Calculated properties

* AlAuS2 (P4_2/m): r²SCAN unit cell dimension a 5.982 Å, lattice constant c 6.031 Å, mass density 4.433 g cm⁻³, mean NN distance 2.296 Å, shortest interatomic distance d_min 2.290 Å
* NaMgIrH6 (F-43m), neutral H vacancy, 36-atom cell, from the pure elements: r²SCAN E_form 1.5 eV
* Au5Pt (010) (Cmmm), 11.9 Å film: r²SCAN (remark: doubtful: the k-mesh, or the interpolation on it, may be too coarse) near-Fermi-level density of states (DOS, window half-width ≈ 0.2 eV) 0.320 states/eV per atom
* Nb3HfCN2 (C2), substitutional vanadium on the Nb site (site 3 of 3), 1 in 15: N12 near-Fermi-level density of states (DOS, window half-width ≈ 0.4 eV) 0.433 states/eV per atom
* PtCuAl (P-3m1), neutral Al vacancy, 36-atom cell: EV93 near-Fermi-level density of states (DOS, window half-width ≈ 0.4 eV) 0.348 states/eV per atom
* W2B (I4/mcm): HISS near-Fermi-level density of states (DOS, window half-width ≈ 0.4 eV) 0.375 states/eV per atom
* Ga4Zn3PtLa2 (P-4m2), neutral missing Zn atom (5-fold site), 40-atom cell: r²SCAN mean radial shift ⟨Δr⟩ of the defect's first neighbours (negative if inward) -0.143 Å, max. displacement of host atoms 0.236 Å
* AlBiO3 (100) (Pnma), 10.8 Å film: r²SCAN CBM depth below vacuum 3.0 eV
* Th2NAsO (P3m1): r²SCAN unit cell dimension a 4.058 Å, lattice constant c 6.995 Å
* Zn2HgS3 (010) (Fdd2), 11.7 Å film: r²SCAN mean NN distance 2.330 Å, slab thickness d between the centres of the outermost atoms 10.12 Å, shortest interatomic distance d_min 2.248 Å
* La6P5S (010) (C2/m), 12.6 Å film: r²SCAN near-Fermi-level density of states (DOS, window half-width ≈ 0.2 eV) 0.278 states/eV per atom
* Ni3Co5Si4 (Pm), neutral missing Ni atom (site 2 of 3), 24-atom cell, from the pure elements: r2SCAN+rVV10 (remark: doubtful: it includes the strain energy of another functional's geometry) E_form 1.3 eV
* Sn3In2Ba3 (Cmcm), substitutional Cd on the Sn site (9-fold site), 8.33% Cd: r²SCAN unit cell dimension a 4.958 Å, unit-cell parameter b 13.32 Å, lattice constant c 17.03 Å, average bond length at the dopant site (2 nearest neighbors) 3.053 Å, relative change in mean atomic volume 0.235 %
* Ge (P43212), Te substituting for Ge (site 2 of 2), 2.08% Te: r²SCAN unit cell dimension a 5.978 Å, lattice constant c 7.165 Å, average bond length at the dopant site (4 nearest neighbors) 2.871 Å, relative change in mean atomic volume 1.927 %
* Pt3Al (I4/mcm), Sb substituting for Pt (site 1 of 2), 1 in 24: HSE near-Fermi-level density of states (DOS, window half-width ≈ 0.4 eV) 0.313 states/eV per atom
* MgSnN2 (I-42d), (110) surface, 3.4 Å film: MS1 ionization energy 5.4 eV
* ZnNi2SrF8 (Cmmm), substitutional S on the F site (next to 2 Ni and 1 Zn), 1 in 32: r2SCAN+rVV10 substitution energy 3.9 eV
* CoIr2Pt3 (Cmmm): PBEsol+DMFT largest lasting magnetic moment of any d shell in the paramagnetic regime 1.182 Bohr magnetons, max. instantaneous d moment 1.781 Bohr magnetons, quasiparticle mass renormalization 1.573
* W4Mo3 (C2/m), (110) surface, 13.0 Å film: GGA-PBEsol near-Fermi-level density of states (DOS, window half-width ≈ 0.2 eV) 0.743 states/eV per atom
* Hg2MgTe3 (Imm2), substitutional Be on the Mg site, 1 in 5: HSEsol computed widest band gap in the vicinity of the Fermi level 0.913 eV, computed occupied-unoccupied gap 0.913 eV
* Ga3In4P6As (Imm2), neutral missing P atom (site 3 of 6), 28-atom cell, from the pure elements: LDA (remark: doubtful: it includes the strain energy of another functional's geometry) E_form 2.5 eV
* Ga (110) (Cmcm), 13.1 Å film: GGA-PBEsol (remark: doubtful) E_vac − EF 4.1 eV [observed: Ga (Cmce): work function 4.25 eV]
* Nb3Ge2 (100) (P4/mbm), 6.8 Å film: HSE03 (remark: doubtful: it includes the strain energy of another functional's geometry) surface energy per unit area 2.4 J/m2
* WMoY5S12 (C2): r²SCAN (remark: doubtful: a missing or small moment may come from starting with too little spin, or none) magnetization M 0.1 μ_B/atom